DFT results

Crystal  Space group  Case  Theory  Remark  Result
RuWO$_5$  Amm2, no. 38  applied [010]–[001] shear of +3.38%  MACE-MPA-0 (machine-learned potential)  -  total energy per atom referenced to zero strain 0.941 meV per atom; shear stress τ 0.610 GPa
Sr$_2$AlNbO$_6$  P4/mmm, no. 123  (100) in-plane biaxial strain of -1%  LDA  doubtful  hole effective mass (harmonic mean over directions) 1.216 m0